Simulation summary

Within SevenNet-l3i5 (machine-learned potential), Sr2Ti2P2OF2 [I4/mmm] is found to have a shear modulus (Hill average) of 38.25 GPa, a Young's modulus (Hill average) of 98.31 GPa, an elastic constant C11 of 163.6 GPa, an elastic constant C12 of 52.86 GPa, an elastic constant C13 of 47.50 GPa and an elastic constant C33 of 91.55 GPa.
Within PET-OMAD-S (machine-learned potential), Na2AgBiS4 [P-42c] (P-4 chemical order, 67% hetero-pairs) is found to have a shear modulus (Hill average) of 7.07 GPa, a Young's modulus (Hill average) of 19.71 GPa, a highest zone-centre vibration of the computed cell of 308.6 cm⁻¹, a Poisson's ratio (Hill average) of 0.394, a longitudinal speed of sound in a polycrystal of 3.287 km/s and a transverse speed of sound in a polycrystal of 1.376 km/s.
Within MACE-MPA-0+D3(BJ) (machine-learned potential), In5Ga3Te4Se4 [P3m1] is found to have a shear modulus (Hill average) of 12.80 GPa, a Young's modulus (Hill average) of 32.78 GPa, an elastic constant C11 of 56.23 GPa, an elastic constant C12 of 19.61 GPa, an elastic constant C13 of 11.58 GPa and an elastic constant C33 of 34.74 GPa.
Within rVV10, C12H10Cl2CdN2O4 [P-1] is found to have a shear modulus (Hill average) of 7.07 GPa, a Young's modulus (Hill average) of 18.96 GPa and a Poisson's ratio (Hill average) of 0.340.
Ru2RhNiAl4 [P4mm] was studied in DFT (PBEsol), where its shear modulus (Hill average) equals 110.9 GPa, its Young's modulus (Hill average) equals 281.6 GPa, its elastic constant C11 equals 320.0 GPa, its elastic constant C12 equals 149.9 GPa, its elastic constant C13 equals 135.3 GPa and its elastic constant C33 equals 350.2 GPa.
LiAgAl2Se4 [I-4] was studied in DFT (PBEsol), where its shear modulus (Hill average) equals 17.88 GPa, its Young's modulus (Hill average) equals 47.79 GPa, its elastic constant C11 equals 65.71 GPa, its elastic constant C12 equals 38.80 GPa and its elastic constant C13 equals 42.19 GPa.
Within MACE-MPA-0 (machine-learned potential), MgZn3Se3Te [R3m] is found to have a shear modulus (Hill average) of 20.26 GPa, a Young's modulus (Hill average) of 53.51 GPa, an elastic constant C11 of 83.58 GPa, an elastic constant C12 of 35.47 GPa, an elastic constant C13 of 30.26 GPa and an elastic constant C33 of 87.93 GPa.
CaCoIn [Pnma] (in the unit cell of CaRhIn) was studied in MACE-MPA-0 (machine-learned potential), where its shear modulus (Hill average) equals 23.21 GPa, its Young's modulus (Hill average) equals 58.29 GPa, its Poisson's ratio (Hill average) equals 0.256, its longitudinal speed of sound in a polycrystal equals 3.663 km/s, its transverse speed of sound in a polycrystal equals 2.098 km/s and its elastic Debye temperature equals 246.0 K.
Rh4As4Te3Se [R3] was studied in MACE-MPA-0 (machine-learned potential), where its shear modulus (Hill average) equals 65.02 GPa, its Young's modulus (Hill average) equals 164.8 GPa, its elastic constant C11 equals 196.4 GPa, its elastic constant C12 equals 69.09 GPa, its elastic constant C13 equals 82.53 GPa and its elastic constant C33 equals 204.0 GPa.
KCaTa2O6 [Fm-3m] was studied in MACE-MPA-0 (machine-learned potential), where its shear modulus (Hill average) equals 88.14 GPa, its Young's modulus (Hill average) equals 227.6 GPa, its elastic constant C11 equals 368.2 GPa, its elastic constant C12 equals 88.32 GPa, its elastic constant C44 equals 64.10 GPa and its Poisson's ratio (Hill average) equals 0.291.
Within DFT-LDA, SiSn [P63mc] is found to have a shear modulus (Hill average) of 43.44 GPa, a Young's modulus (Hill average) of 106.9 GPa, an elastic constant C11 of 131.1 GPa, an elastic constant C12 of 39.16 GPa, an elastic constant C13 of 26.33 GPa and an elastic constant C33 of 150.2 GPa.
Within PET-MAD-S 1.6 (machine-learned potential), InGa4AlN6 [Pmm2] is found to have a shear modulus (Hill average) of 100.8 GPa, a Young's modulus (Hill average) of 255.9 GPa, a Poisson's ratio (Hill average) of 0.269, a Vickers hardness (empirical estimate) of 15.23 GPa, a longitudinal speed of sound in a polycrystal of 7.348 km/s and a transverse speed of sound in a polycrystal of 4.133 km/s.
Within PET-OMat-S (machine-learned potential), TiZr3Ni4 [Pmmm] is found to have a shear modulus (Hill average) of 14.14 GPa, a Young's modulus (Hill average) of 40.97 GPa, a Poisson's ratio (Hill average) of 0.448, a longitudinal speed of sound in a polycrystal of 4.545 km/s, a transverse speed of sound in a polycrystal of 1.391 km/s and an elastic Debye temperature of 188.1 K.
Within PET-MAD-S 1.6 (machine-learned potential), CsCl-type CdLa is found to have a shear modulus (Hill average) of 10.47 GPa, a Young's modulus (Hill average) of 29.27 GPa, an elastic constant C11 of 51.05 GPa, an elastic constant C12 of 45.60 GPa, an elastic constant C44 of 23.43 GPa and a Poisson's ratio (Hill average) of 0.397.
Within PET-OMAD-S (machine-learned potential), WZn7 [Fm-3m] is found to have a shear modulus (Hill average) of 45.19 GPa, a Young's modulus (Hill average) of 120.0 GPa, an elastic constant C11 of 156.8 GPa, an elastic constant C12 of 95.27 GPa, an elastic constant C44 of 58.46 GPa and a Poisson's ratio (Hill average) of 0.327.
Al2SbBi [P-4m2] was studied in DFT-LDA, where its shear modulus (Hill average) equals 27.54 GPa, its Young's modulus (Hill average) equals 70.01 GPa, its elastic constant C11 equals 93.28 GPa, its elastic constant C12 equals 21.45 GPa and its elastic constant C13 equals 38.32 GPa.
Sc4CPb2 [I4/mmm] was studied in HSE06 hybrid DFT, where its shear modulus (Hill average) equals 50.81 GPa, its Young's modulus (Hill average) equals 126.0 GPa, its elastic constant C11 equals 183.6 GPa, its elastic constant C12 equals 32.87 GPa, its elastic constant C13 equals 30.80 GPa and its elastic constant C33 equals 172.4 GPa.
Within PET-MAD-S 1.6 (machine-learned potential), TaRh2Al [P4/mmm] is found to have a shear modulus (Hill average) of 90.89 GPa, a Young's modulus (Hill average) of 237.3 GPa, an elastic constant C11 of 341.3 GPa, an elastic constant C12 of 104.4 GPa, an elastic constant C13 of 153.5 GPa and an elastic constant C33 of 328.9 GPa.
Within PET-OMat-S (machine-learned potential), BaLaRu2O6 [P4/mmm] is found to have a shear modulus (Hill average) of 59.31 GPa, a Young's modulus (Hill average) of 158.7 GPa, an elastic constant C11 of 255.1 GPa, an elastic constant C12 of 123.7 GPa, an elastic constant C13 of 112.5 GPa and an elastic constant C33 of 258.0 GPa.
Within PET-MAD-S 1.6 (machine-learned potential), Sn4SSe2Te [R3m] is found to have a shear modulus (Hill average) of 15.67 GPa, a Young's modulus (Hill average) of 39.79 GPa, an elastic constant C11 of 69.93 GPa, an elastic constant C12 of 22.47 GPa, an elastic constant C13 of 23.17 GPa and an elastic constant C33 of 24.11 GPa.
Within PET-OMat-S (machine-learned potential), La2Zn5In3 [P-4m2] is found to have a shear modulus (Hill average) of 22.62 GPa, a Young's modulus (Hill average) of 60.18 GPa, an elastic constant C11 of 98.01 GPa, an elastic constant C12 of 28.18 GPa, an elastic constant C13 of 48.98 GPa and an elastic constant C33 of 83.16 GPa.
Within PET-OMat-S (machine-learned potential), EuNi [Cmcm] is found to have a shear modulus (Hill average) of 23.54 GPa, a Young's modulus (Hill average) of 60.01 GPa, a Poisson's ratio (Hill average) of 0.275, a longitudinal speed of sound in a polycrystal of 3.120 km/s, a transverse speed of sound in a polycrystal of 1.740 km/s and an elastic Debye temperature of 204.3 K.
ZnCdSe2 [R3m] was studied in DFT (PBEsol), where its shear modulus (Hill average) equals 19.57 GPa, its Young's modulus (Hill average) equals 52.69 GPa, its elastic constant C11 equals 86.17 GPa, its elastic constant C12 equals 41.32 GPa and its elastic constant C13 equals 39.22 GPa.
Sc2PBi [P63/mmc] was studied in PET-OMat-S (machine-learned potential), where its shear modulus (Hill average) equals 30.50 GPa, its Young's modulus (Hill average) equals 80.33 GPa, its elastic constant C11 equals 96.68 GPa, its elastic constant C12 equals 62.54 GPa, its elastic constant C13 equals 52.92 GPa and its elastic constant C33 equals 131.2 GPa.